Simulation summary

Compound  Space group  Method  Splitting of the conduction edge between the spins by G0W0 from r2SCAN with spin-orbit coupling [eV]  Band gap by G0W0 from r2SCAN with spin-orbit coupling [eV]  Margin from the conduction edge up to the lowest empty d level by G0W0 from r2SCAN with spin-orbit coupling [eV]
tetragonal CrFeTeO₆  P4₂nm  spin-polarised G0W0@r2SCAN (with r2SCAN+U's spin-orbit coupling added)  0.82  2.22  0.00